HfZr₂Se₆ (P3̄1m), Sn_{Zr} center, 1/6 substitution / LAK / calculated widest band gap in the vicinity of the Fermi level 0.343 eV / calculated ε(lowest unoccupied) − ε(highest occupied) 0.343 eV
CsZn₄P₃ (P4/mmm), K_{Cs} center, 1/4 substitution / DFT (r2SCAN) / calculated widest band gap in the vicinity of the Fermi level 0.414 eV / calculated ε(lowest unoccupied) − ε(highest occupied) 0.414 eV